Compound & System & Theory & Remark & Result \\
\hline
Si$_3$Ge (P-4m2) with a substitutional Mn concentration of 7.5×10²⁰/cm³ (2.08% of Si lattice sites) & ordered alloy, periodic array of neutral dopants, site beside 2 Si and 2 Ge, at the undoped r2SCAN lattice, site symmetry mm2, no spin-orbit coupling & HSE06 on r2SCAN geometries & not checked against measurements; another form is close in energy, and other methods may prefer it; unreliable, as the coarse k-mesh may polarize the carriers falsely; its carriers are neither clearly free nor bound & magnetic moment per dopant atom 3 Bohr magnetons; local spin moment m_Mn 3.94 Bohr magnetons; spin magnetic moment on the atoms coordinating Mn -0.46 Bohr magnetons \\
ZnO (P63mc) with Tl on 6.25% of the Zn sites (2.6×10²¹ cm⁻³) & periodic array of neutral dopants, at the undoped r2SCAN lattice, no spin-orbit coupling & TASK on r2SCAN geometries & not checked against measurements; its carriers are neither clearly free nor bound & magnetic moment per dopant atom 0.59 Bohr magnetons; local spin moment m_Tl 0.17 Bohr magnetons; spin magnetic moment on the atoms coordinating Tl 0.32 Bohr magnetons \\